{"compound": "bare (001) face of AlAs with the β-type centered (4×4) reconstruction", "system": "neutral Ga atom on Al's site, 1.28 nm² surface cell", "method": "HSE06-D3(BJ)//r2SCAN+rVV10", "remark": "r2SCAN+rVV10 missed its lab check", "E_seg from atomic layer 9 to atomic layer 3 (negative if favourable) [eV]": -0.06, "segregation energy E(atomic layer 5) − E(atomic layer 9) [eV]": 0.00, "layer-9-to-layer-7 segregation energy, counting atomic layers (negative means favourable) [eV]": 0.00}